Q: What does HSE give for Ga on As's site next to interstitial Li in zinc-blende GaAs (F-43m)?
A: The (1+/0) thermodynamic transition level above the valence band edge is 0.15 eV, the (1+/0) thermodynamic transition level below the conduction band edge is 1.20 eV, the (0/1−) thermodynamic transition level above the valence band edge is 0.39 eV and the (0/1−) thermodynamic transition level below the conduction band edge is 0.96 eV.

Q: What does r²SCAN give for a (100)-oriented surface of SrCuSeF (P4/nmm) (SrCuSeF-terminated, with SrCuSeF beneath, from the bulk band edges)?
A: The E_vac − E_VBM is 3.54 eV.